Simulation summary

1. InGaZnO4 in the amorphous state, O atom (neighbours Zn at 1.93 Å (which has 4 O), In at 2.06 Å (6 O), In at 2.12 Å (5 O)), defect-free, quenched sample 2, 1 eV broadening, energy scale calibrated to ZnO's measured peak: r2SCAN with half a core hole (remark: not checked against measurements; a learned potential made the glass) maximum cross-section σ_max of the 1st of 3 O K-edge absorption peaks 0.89 Mb, cross section at the 2nd of 3 maxima in the O K-edge NEXAFS 1.18 Mb, maximum cross-section of the 3rd of 3 peaks in the O K-edge absorption spectrum 0.42 Mb
2. amorphous Ga2O3, O atom (neighbours Ga at 1.89 Å (which has 5 O), Ga at 2.05 Å (5 O), Ga at 2.07 Å (4 O), Ga at 2.16 Å (5 O); 3.45 Å from the defect) at an O vacancy (charge +2; the missing O was bonded to 3 Ga; nearest metals Ga at 2.4 Å, Ga at 2.5 Å, Ga at 2.6 Å, Ga at 3.5 Å and Ga at 3.5 Å), 1 eV broadening, energy scale calibrated to ZnO's measured peak: LAK with a full core hole on r2SCAN geometries (remark: not checked against measurements; a learned potential made the glass; includes a lasting rearrangement of the glass) maximum cross-section σ_max of the 1st of 3 O K-edge absorption peaks 1.13 Mb, cross section at the 2nd of 3 maxima in the O K-edge NEXAFS 0.67 Mb, maximum cross-section of the 3rd of 3 peaks in the O K-edge absorption spectrum 0.95 Mb
3. amorphous phase of In-Ga-Zn-O with 4:2:3 cation stoichiometry, O atom (neighbours In at 2.12 Å (which has 5 O), In at 2.16 Å (6 O), In at 2.25 Å (6 O), In at 2.37 Å (6 O)), defect-free, quenched sample 1, 1 eV broadening, energy scale calibrated to ZnO's measured peak: LAK with a full core hole on r2SCAN geometries (remark: not checked against measurements; a learned potential made the glass) maximum cross-section σ_max of the 1st of 2 O K-edge absorption peaks 1.10 Mb, cross section at the 2nd of 2 maxima in the O K-edge NEXAFS 0.70 Mb
4. amorphous phase of In-Ga-Zn-O with 2:1:1 cation stoichiometry, O atom (neighbours Zn at 1.96 Å (which has 4 O), In at 2.10 Å (6 O), In at 2.12 Å (5 O), In at 2.30 Å (6 O)), defect-free, quenched sample 4, 1 eV broadening, energy scale calibrated to ZnO's measured peak: r2SCAN with half a core hole (remark: not checked against measurements; a learned potential made the glass) maximum cross-section σ_max of the 1st of 4 O K-edge absorption peaks 0.97 Mb, cross section at the 2nd of 4 maxima in the O K-edge NEXAFS 0.95 Mb, maximum cross-section of the 3rd of 4 peaks in the O K-edge absorption spectrum 0.98 Mb, O K-edge absorption cross section at the 4th of 4 peaks 0.40 Mb
5. amorphous phase of In-Ga-Zn-O with 4:1:1 cation stoichiometry, O atom (neighbours Ga at 1.82 Å (which has 4 O), Zn at 1.85 Å (4 O), In at 2.22 Å (4 O); 3.37 Å from the defect) at an O vacancy (charge 0; the missing O was bonded to 3 In and 1 Ga; nearest metals Ga at 1.5 Å, In at 1.8 Å, In at 2.3 Å, In at 2.8 Å and In at 3.8 Å), 1 eV broadening, energy scale calibrated to ZnO's measured peak: r2SCAN with a full core hole (remark: not checked against measurements; a learned potential made the glass) maximum cross-section σ_max of the 1st of 6 O K-edge absorption peaks 0.82 Mb, cross section at the 2nd of 6 maxima in the O K-edge NEXAFS 0.86 Mb, maximum cross-section of the 3rd of 6 peaks in the O K-edge absorption spectrum 0.79 Mb, O K-edge absorption cross section at the 4th of 6 peaks 0.61 Mb, O K-edge absorption cross section at the 5th of 6 peaks 0.51 Mb, O K-edge absorption cross section at the 6th of 6 peaks 0.50 Mb
6. amorphous In-Zn oxide (In:Zn = 1:1), O atom (neighbours In at 2.07 Å (which has 5 O), In at 2.09 Å (5 O), Zn at 2.27 Å (5 O)), defect-free, quenched sample 3, 1 eV broadening, energy scale calibrated to ZnO's measured peak: r2SCAN with a full core hole (remark: not checked against measurements; a learned potential made the glass) maximum cross-section σ_max of the 1st of 4 O K-edge absorption peaks 0.82 Mb, cross section at the 2nd of 4 maxima in the O K-edge NEXAFS 0.74 Mb, maximum cross-section of the 3rd of 4 peaks in the O K-edge absorption spectrum 0.57 Mb, O K-edge absorption cross section at the 4th of 4 peaks 0.46 Mb
7. amorphous phase of In-Ga-Zn-O with 1:2:1 cation stoichiometry, O atom (of a hydroxyl; neighbours Ga at 1.85 Å (which has 4 O), In at 2.11 Å (6 O); H at 1.003 Å; 1.0 Å from the defect) at interstitial H (charge +1; as a hydroxyl; nearest metals Ga at 2.5 Å, Ga at 2.5 Å, In at 2.6 Å, Ga at 2.9 Å and Ga at 3.3 Å), 1 eV broadening, energy scale calibrated to ZnO's measured peak: r2SCAN with a full core hole (remark: not checked against measurements; a learned potential made the glass) maximum cross-section σ_max of the 1st of 3 O K-edge absorption peaks 0.70 Mb, cross section at the 2nd of 3 maxima in the O K-edge NEXAFS 1.89 Mb, maximum cross-section of the 3rd of 3 peaks in the O K-edge absorption spectrum 0.49 Mb
8. amorphous phase of In-Ga-Zn-O with 3:1:1 cation stoichiometry, O atom (neighbours In at 2.07 Å (which has 5 O), In at 2.07 Å (5 O), In at 2.08 Å (6 O)), defect-free, quenched sample 2, 1 eV broadening, energy scale calibrated to ZnO's measured peak: LAK with a full core hole on r2SCAN geometries (remark: not checked against measurements; a learned potential made the glass) maximum cross-section σ_max of the 1st of 2 O K-edge absorption peaks 1.08 Mb, cross section at the 2nd of 2 maxima in the O K-edge NEXAFS 0.65 Mb